DFT results

crystal  case  functional  remark  log10 of the site-normalised net rate (s⁻¹) at 150 °C, parallel reactions not considered  log10 of the site-normalised net rate (s⁻¹) at 250 °C, parallel reactions not considered  log10 of the site-normalised net rate (s⁻¹) at 350 °C, parallel reactions not considered  log10 of the site-normalised net rate (s⁻¹) at 450 °C, parallel reactions not considered
methylated a-SiO2 (SiOCH model) with 2.8 Si-CH3 and 1.4 OH per nm²  reaction OH* + BuNH2 → C4H10N* + H2O (BuNH2 = butylamine), 1.45 nm² supercell, gas pressure 10 Pa  transition-state theory on ωB97M-V//r2SCAN+rVV10  r2SCAN+rVV10 missed its lab check on sticking probabilities; one patch of a glass that a learned potential made; the slab may have a lower form  -7.6  -6.4  -5.5  -4.9